[ωB97X-D3(BJ)] gas-phase ligand exchange Hf(N(CH3)2)4 + AlH(CH3)2 → HfH(N(CH3)2)3 + Al(N(CH3)2)(CH3)2: length of the reacting Hf–N bond in the first reactant = 2.05 Å, Hf-N Mayer BO (reacting bond, reactant 1) = 1.04, first reactant's Hirshfeld charge on hafnium = 0.70 e, internuclear distance of the reacting Al–H bond in the second reactant = 1.59 Å, MBO(Al–H) for the reacting bond in the second reactant = 0.94, net atomic charge of Al in the second reactant from Hirshfeld analysis = 0.55 e
[B3LYP-D4/C-PCM] intermediate in the aqueous cleavage of the Hf-N bond of HfF3-NHHf(OH)3 (a cluster model of the oxidised surface of a nitride of Hf) by F⁻, 3 further explicit waters, etchant at 1 mol/L, a path on which the metal first binds the new group; at this point: with the bond whole and a new group other than water on the metal: Hf(central)–N(leaving) bond length = 2.302 Å, new Hf–O bond length = 2.091 Å, angle between the newly formed bond and the leaving-group bond = 88 degrees
[ωB97X-D3(BJ)] the gas-phase ligand exchange Hf(N(CH3)2)3Cp + Al(CH3)3 → Hf(N(CH3)2)2(CH3)Cp + Al(N(CH3)2)(CH3)2: length of the reacting Hf–N bond in the first reactant = 2.05 Å, Hf-N Mayer BO (reacting bond, reactant 1) = 1.04, first reactant's Hirshfeld charge on hafnium = 0.63 e, internuclear distance of the reacting Al–C bond in the second reactant = 1.96 Å, MBO(Al–C) for the reacting bond in the second reactant = 1.05, net atomic charge of Al in the second reactant from Hirshfeld analysis = 0.59 e